Simulation summary

Task: estimate the the learned potential PET-MAD result for Be$_{2}$C$_{2}$Sc in P$\bar{3}$m1, no. 164.
Answer: energy above the crystal of the most stable alternative structure found, with both relaxed and evaluated by a machine-learned potential 50 meV atom⁻¹

Q: What does the learned potential PET-MAD give for K3CuZn2As3 in P-62m?
A: The energy above the crystal of the most stable alternative structure found, with both relaxed and evaluated by a machine-learned potential is -19 meV atom⁻¹.